## magnesium oxide, hydrogen–nitrogen defect pair (H_i–N_O), charge -1, spin 1/2, about Cs symmetry, nucleus: Mg with 1 H at 1.88 Å and 6 O at 2.08 to 2.19 Å, 1.88 Å from the atom with the most spin, mean of 2 alike
r2SCAN on HSE06 geometries results
remark: this charge is never the stable one
C_Q(²⁵Mg): -1.81 MHz
Voronoi spin population of the atom: -0.001 electrons

## alpha-aluminum oxide [R-3c], magnesium–magnesium defect pair (Mg_Al–Mg_Al), charge +1, spin 3/2, about C1 symmetry, nucleus: Mg with 6 O at 1.90 to 2.28 Å, part of the defect, 2.01 Å from the atom with the most spin
PBEsol on HSE06 geometries results
remark: the ground state is unsure
C_Q(²⁵Mg): -6.07 MHz
Voronoi spin population of the atom: 0.004 electrons